Calculated properties

AgInSe2 [P1] by DFT-PBEsol => D_calc 5.767 g/cc, ⟨dNN⟩ 2.575 Å, lattice constant a 8.514 Å, lattice parameter b 8.520 Å, unit-cell parameter c 8.520 Å; vs expt.: AgInSe2 (chalcopyrite, I-42d): density 5.82 g/cm³ (298 K)
Co5Al6 [Immm, orthorhombic] by DFT (r2SCAN) => D_calc 5.682 g/cc, ⟨dNN⟩ 2.425 Å, lattice constant a 4.002 Å, lattice parameter b 5.564 Å, unit-cell parameter c 11.98 Å, average distance from the Co site to its first coordination shell 2.577 Å
Sc2CrAu9 [P4/mmm, tetragonal] by DFT (r2SCAN) => D_calc 14.78 g/cc, ⟨dNN⟩ 2.922 Å, lattice constant a 4.171 Å, unit-cell parameter c 12.36 Å, average Au-site bond length (12 nearest neighbors) 2.938 Å
Ni6CuCo [P4/mmm, tetragonal] by DFT-PBEsol => D_calc 9.398 g/cc, ⟨dNN⟩ 2.438 Å, lattice constant a 4.918 Å, unit-cell parameter c 3.467 Å, average Cu-site bond length (12 nearest neighbors) 2.468 Å
MnRu2Li [Fm-3m, cubic] by DFT-PBEsol (remark: not the ground state) => D_calc 9.325 g/cc, ⟨dNN⟩ 2.481 Å, lattice constant a 5.729 Å, average Ru-site bond length (8 nearest neighbors) 2.481 Å
In4P3As [R3m, rhombohedral] by DFT (r2SCAN) => D_calc 4.927 g/cc, ⟨dNN⟩ 2.567 Å, lattice constant a 4.212 Å, unit-cell parameter c 41.28 Å, average In-site bond length (4 nearest neighbors) 2.580 Å
Sn6SiC [P3m1, trigonal] by DFT (r2SCAN) => D_calc 5.516 g/cc, ⟨dNN⟩ 2.524 Å, lattice constant a 4.279 Å, unit-cell parameter c 14.29 Å, average distance from the Sn site to its first coordination shell 2.680 Å
IrSn2 [I4/mcm, tetragonal] by DFT (r2SCAN) => D_calc 11.94 g/cc, ⟨dNN⟩ 2.818 Å, lattice constant a 6.453 Å, unit-cell parameter c 5.741 Å, average Ir-site bond length (10 nearest neighbors) 2.829 Å
Co3Cu [P-6m2, hexagonal] by DFT-PBEsol => D_calc 9.419 g/cc, ⟨dNN⟩ 2.425 Å, lattice constant a 2.461 Å, unit-cell parameter c 8.079 Å, average Cu-site bond length (12 nearest neighbors) 2.494 Å
GeSeTe [P3m1, trigonal] by rev-vdW-DF2 => D_calc 6.294 g/cc, ⟨dNN⟩ 2.797 Å, lattice constant a 4.018 Å, unit-cell parameter c 5.269 Å, average Ge-site bond length (6 nearest neighbors) 2.812 Å; vs expt.: GeSeTe (α): density 5.6 g/cm³
Ta2MoCo6Al3 [P4/mmm, tetragonal] by DFT-PBEsol => D_calc 10.08 g/cc, ⟨dNN⟩ 2.488 Å, lattice constant a 2.745 Å, unit-cell parameter c 19.52 Å, average Ta-site bond length (8 nearest neighbors) 2.640 Å
In4Si3GeO14 [R-3m, rhombohedral] by hybrid DFT (HSE06) => D_calc 6.514 g/cc, ⟨dNN⟩ 1.871 Å, lattice constant a 6.654 Å, unit-cell parameter c 16.76 Å, average distance from the In site to its first coordination shell 2.284 Å